Calculations on Mo4W3Ta (space group Pmmm) (-0.75% biaxial strain in the (100) plane) with PET-OMat-S (machine-learned potential) (remark: without LO-TO splitting) yield a highest-frequency Γ mode without LO–TO splitting of 263 cm-1. Calculations on TeSe2 (space group C2) (at 2 GPa) with rev-vdW-DF2 yield a cell volume per atom of 26 Å³/atom. Calculations on ZrSn2S4Se2 (space group P3m1) (-3% uniaxial strain along [11-20]) with r2SCAN+D3(BJ) yield a cell volume per atom of 23 Å³/atom. With PBEsol, we obtain for SrMg4S3O2 (space group Cm) (remark: doubtful: the cell and its end members may not have kept one structure) a formation energy referenced to the C2/m phases of SrMg4S5 and SrMg4O5 of 115.4 meV/atom. With PET-OMAD-S (machine-learned potential), we obtain for Ir2Ti3Si3 (space group P-62m) an elastic constant C44 of 101.2 GPa, a Hill-averaged Poisson ratio of 0.252, a speed of sound (longitudinal, polycrystalline) of 5.937 km s⁻¹, a polycrystalline shear wave velocity of 3.419 km s⁻¹ and an elastic Debye temperature θD of 459.1 K. Calculations on B2 ZrCo with PBEsol (remark: not the ground state) yield a mean density of states in a window of roughly ±0.2 eV centred on EF of 1.165 states/eV per atom, an average vF of 3.849 10⁵ m/s, a near-EF spin polarization of -11.11 % and a largest on-site spin moment of 0.477 Bohr magnetons. Calculations on Ca2HfNbN4 (space group P2/m) with PBEsol yield a cell volume per atom of 12 Å³/atom. With r2SCAN, we obtain for ordered FrRb2I0.5Br2.5 (space group C2/m) an average electron effective mass of 0.38 m₀.